Q: What does r2SCAN+D3(BJ) give for the (110) surface of In2PdZr (space group P4/mmm) (9.1 Å film)?
A: The surface energy is 1.48 J/m2.